Simulation summary

Task: estimate the DFT-HSE06 result for a (001) slab of Co3Fe4 (~10 Å slab cut parallel to {100} of the cubic parent structure, with Cr occupying the outermost Fe sites).
Answer: calculated band gap 0.00 eV